[r2SCAN+rVV10] monoclinic Rb2Tb2ZrS6 (C2/m): energy offset between the first and second valence bands = 0.00 eV